Computed values

With RPBE, we obtain for ordered Hf0.4Zr0.6O2 in R-3m, no. 166 (ε_biax = +3% in the (0001) plane) an electron effective mass of 0.92 m_e.
Calculations on Mg3MnZn2O6 in P3m1 (P3m1 order with 25% unlike pairs) with DFT-r2SCAN (remark: not the ground state) yield a largest spin moment on one atom of 3.971 μB.